First-principles data

With r2SCAN+rVV10, we obtain for a trigonal GeO2(10-10)/orthorhombic BaSiN2(010) stack a work per unit area to separate the interface into two free surfaces of 1.08 J/m^2, a closest atomic contact across the interface of 2.46 Å and an interface dipole (ID) of 3.74 eV.